DFT results

unsupported 8-cation-layer (011) slab cleaved from ferroelectric o-HfO2 (Pca21), top and bottom surfaces each with 3 adsorbed HF per 37 Å² cell, polar direction c / r²SCAN+rVV10 (remark: not checked against measurements) / mean bond length of F bound to 1 cation (at the polarization's negative face): 1.97 Å / mean Bader charge of F bound to 1 cation (at the polarization's negative face): -0.73 e / mean bond length of F bound to 2 cations (at the polarization's negative face): 2.09 Å / mean Bader charge of F bound to 2 cations (at the polarization's negative face): -0.77 e / mean bond length of O bound to 3 cations (at the polarization's negative face): 2.05 Å / mean Bader charge of O bound to 3 cations (at the polarization's negative face): -1.27 e
unsupported 4-cation-layer (101) slab cleaved from ferroelectric o-Hf0.5Zr0.5O2 (Pca21), polar axis: c, ordering: alternate Hf/Zr planes, positive face: F⁻ added, negative face: O → F, count on each face: 1 per 37 Å² cell / r²SCAN+rVV10 (remark: not checked against measurements) / mean bond length of F bound to 1 cation (at the polarization's negative face): 1.91 Å / mean Bader charge of F bound to 1 cation (at the polarization's negative face): -0.70 e / mean bond length of O bound to 2 cations (at the polarization's negative face): 1.98 Å / mean Bader charge of O bound to 2 cations (at the polarization's negative face): -1.24 e / mean bond length of O bound to 3 cations (at the polarization's negative face): 2.12 Å / mean Bader charge of O bound to 3 cations (at the polarization's negative face): -1.32 e